Calculated properties

corundum (aluminum oxide), Ca-on-Al substitution neighboring the H interstitial ($\mathrm{Ca_{Al}}$–$\mathrm{H_{i}}$), charge +2, C1 symmetry by RPBE at r²SCAN's lattice => bond length r(H–O) in the defect centre 0.997 Å, H···O distance from the defect H atom to the nearest acceptor it points toward 1.746 Å
pristine Ru(0001), bis(cyclopentadienyl)dimethylhafnium adsorbed on a full inhibitor layer of pyridine (bound by pyridine → pyridine*; 2.5 per nm²), 1.57 nm² cell, gas at 10 Pa by transition-state theory on r²SCAN+rVV10 (remark: not checked against measurements; with estimated vibrations) => common logarithm of the fraction of sites occupied by the intact molecule at equilibrium at 250 °C, disregarding reactions -6.9